Calculated properties

formula, system, method, remark, result
bare ruthenium(0001), "bis(ethylcyclopentadienyl)ruthenium adsorbed on a full inhibitor layer of pinacolborane (bound by HBpin → BC6H12O2* + ½ H2; 2.5 per nm²), 1.57 nm² supercell", transition-state theory on optB88-vdW//r²SCAN+rVV10, not checked against measurements; with estimated vibrations, Arrhenius activation energy of molecular desorption (250 °C) 0.69 eV; log10 of the rate constant of molecular desorption in s⁻¹ (150 °C) 10.0; log10 of the rate constant of molecular desorption in s⁻¹ (250 °C) 11.6; log10 of the rate constant of molecular desorption in s⁻¹ (350 °C) 12.6
bare TiC(100), "tetrakis(ethylmethylamido)hafnium adsorbed, 1.21 nm² cell", transition-state theory on optB88-vdW//r²SCAN+rVV10, not checked against measurements; crowded by its periodic images, Arrhenius activation energy of molecular desorption (250 °C) 2.27 eV; log10 of the rate constant of molecular desorption in s⁻¹ (150 °C) -2.5; log10 of the rate constant of molecular desorption in s⁻¹ (250 °C) 2.7; log10 of the rate constant of molecular desorption in s⁻¹ (350 °C) 6.2; log10 of the rate constant of molecular desorption in s⁻¹ (450 °C) 8.7
a-SiO2 with an OH site density of 4.1 sites/nm², "H2O adsorbed on a full inhibitor layer of octylphosphonic acid (bound by OctPO3H2 + OH* → PC8H18O3* + H2O; 4.1 per nm²), 1.45 nm² supercell", transition-state theory on r²SCAN+rVV10, this method missed its lab check on layers' densities and losses; one patch of a glass that a learned potential made; the reference surface relaxed to a lower form; the slab has a lower form, Arrhenius activation energy of molecular desorption (250 °C) 0.85 eV; log10 of the prefactor of molecular desorption in s⁻¹ (250 °C) 17.5; log10 of the rate constant of molecular desorption in s⁻¹ (150 °C) 7.3; log10 of the rate constant of molecular desorption in s⁻¹ (250 °C) 9.3; log10 of the rate constant of molecular desorption in s⁻¹ (350 °C) 10.6; log10 of the rate constant of molecular desorption in s⁻¹ (450 °C) 11.5
(0001)-oriented wurtzite ZnO with a hydroxyl-terminated surface carrying 5.6 bridged OH groups/nm², "HfCl4 adsorbed on a full inhibitor layer of aniline (bound by aniline + OH* → C6H6N* + H2O; 4.9 per nm²), less one molecule per cell,, 1.44 nm² supercell", transition-state theory on HSE06-D3(BJ)//r²SCAN+rVV10, not checked against measurements; the polar slab has an unscreened field; with estimated vibrations, Arrhenius activation energy of molecular desorption (250 °C) 0.60 eV; log10 of the rate constant of molecular desorption in s⁻¹ (150 °C) 9.3; log10 of the rate constant of molecular desorption in s⁻¹ (250 °C) 10.7; log10 of the rate constant of molecular desorption in s⁻¹ (350 °C) 11.6
bare platinum(111), "methoxo(methyl)bis(methylcyclopentadienyl)hafnium adsorbed, 1.07 nm² supercell", transition-state theory on rev-vdW-DF2//r²SCAN+rVV10, this method missed its lab check on desorption; its electronic state is in doubt, Arrhenius activation energy of molecular desorption (250 °C) 1.65 eV; log10 of the rate constant of molecular desorption in s⁻¹ (150 °C) -0.6; log10 of the rate constant of molecular desorption in s⁻¹ (250 °C) 3.2; log10 of the rate constant of molecular desorption in s⁻¹ (350 °C) 5.7; log10 of the rate constant of molecular desorption in s⁻¹ (450 °C) 7.6
a-HfO2 with an OH site density of 6.7 sites/nm², "tetrakis(dimethylamido)hafnium adsorbed on a full inhibitor layer of dichlorodimethylsilane (bound by SiMe2Cl2 + H* → SiC2H6Cl* + HCl; 3.3 per nm²), less one molecule per cell,, 1.19 nm² supercell", transition-state theory on optB88-vdW//r²SCAN+rVV10, not checked against measurements; one patch of a glass that a learned potential made; with estimated vibrations, Arrhenius activation energy of molecular desorption (250 °C) 0.88 eV; log10 of the rate constant of molecular desorption in s⁻¹ (150 °C) 8.6; log10 of the rate constant of molecular desorption in s⁻¹ (250 °C) 10.6; log10 of the rate constant of molecular desorption in s⁻¹ (350 °C) 12.0
clean TiN(100) surface, "MoO2Cl2 adsorbed on a full inhibitor layer of 1,3-diisopropylimidazol-2-ylidene (bound by IiPr → C9H15N2* + ½ H2; 1.7 per nm²), less one molecule per cell,, 1.78 nm² supercell", transition-state theory on rev-vdW-DF2//r²SCAN+rVV10, not checked against measurements; its electronic state is in doubt; with estimated vibrations, Arrhenius activation energy of molecular desorption (400 °C) 4.31 eV; log10 of the rate constant of molecular desorption in s⁻¹ (250 °C) -22.5; log10 of the rate constant of molecular desorption in s⁻¹ (400 °C) -13.2; log10 of the rate constant of molecular desorption in s⁻¹ (550 °C) -7.3
"hydroxylated monoclinic ZrO2(-111), with 4.5 bridging OH per nm²", "tricarbonyl(trimethylenemethane)ruthenium adsorbed on a full inhibitor layer of ethanol (bound by EtOH + OH* → C2H5O* + H2O; 4.5 per nm²), less one molecule per cell,, 1.33 nm² cell", transition-state theory on HSE06-D3(BJ)//r²SCAN+rVV10, not checked against measurements; with estimated vibrations, Arrhenius activation energy of molecular desorption (250 °C) 0.87 eV; log10 of the rate constant of molecular desorption in s⁻¹ (150 °C) 7.1; log10 of the rate constant of molecular desorption in s⁻¹ (250 °C) 9.1; log10 of the rate constant of molecular desorption in s⁻¹ (350 °C) 10.4
"disordered RuO2 layer on Ru(0001), with 3.8 OH per nm² (a model of ruthenium's native oxide)", "MoCl5 adsorbed on a full inhibitor layer of aniline (bound by aniline + OH* → C6H6N* + H2O; 3.8 per nm²), 1.57 nm² supercell", transition-state theory on r²SCAN+rVV10, "not checked against measurements; one patch of a glass that a learned potential made; the adsorbed precursor is ionized, so this holds only at about one per cell; with estimated vibrations", Arrhenius activation energy of molecular desorption (400 °C) 0.98 eV; log10 of the prefactor of molecular desorption in s⁻¹ (400 °C) 16.8; log10 of the rate constant of molecular desorption in s⁻¹ (250 °C) 7.4; log10 of the rate constant of molecular desorption in s⁻¹ (400 °C) 9.5; log10 of the rate constant of molecular desorption in s⁻¹ (550 °C) 10.8
bare tungsten(110), "WF6 adsorbed, 1.13 nm² supercell", transition-state theory on rev-vdW-DF2//r²SCAN+rVV10, "this method missed its lab check on desorption; a lower, reacted state exists", Arrhenius activation energy of molecular desorption (250 °C) 1.56 eV; log10 of the rate constant of molecular desorption in s⁻¹ (150 °C) -1.6; log10 of the rate constant of molecular desorption in s⁻¹ (250 °C) 2.0; log10 of the rate constant of molecular desorption in s⁻¹ (350 °C) 4.4; log10 of the rate constant of molecular desorption in s⁻¹ (450 °C) 6.1
wurtzite CoO(0001) with 5.7 bridging OH per nm² (a model of cobalt's native oxide), "(cyclopentadienyl)tris(dimethylamido)hafnium adsorbed, 1.40 nm² cell", transition-state theory on r²SCAN+rVV10, not checked against measurements; includes a rearrangement of the surface, Arrhenius activation energy of molecular desorption (250 °C) 1.76 eV; log10 of the prefactor of molecular desorption in s⁻¹ (250 °C) 23.4; log10 of the rate constant of molecular desorption in s⁻¹ (150 °C) 2.4; log10 of the rate constant of molecular desorption in s⁻¹ (250 °C) 6.4; log10 of the rate constant of molecular desorption in s⁻¹ (350 °C) 9.1; log10 of the rate constant of molecular desorption in s⁻¹ (450 °C) 11.1
clean CoSi2(111) terminated by a Si-Co-Si trilayer, "tricarbonyl(trimethylenemethane)ruthenium adsorbed on a full inhibitor layer of aniline (bound by aniline → C6H6N* + H*; 3.6 per nm²), 1.10 nm² supercell", transition-state theory on optB88-vdW//r²SCAN+rVV10, not checked against measurements; with estimated vibrations, Arrhenius activation energy of molecular desorption (250 °C) 0.66 eV; log10 of the rate constant of molecular desorption in s⁻¹ (150 °C) 9.6; log10 of the rate constant of molecular desorption in s⁻¹ (250 °C) 11.2; log10 of the rate constant of molecular desorption in s⁻¹ (350 °C) 12.2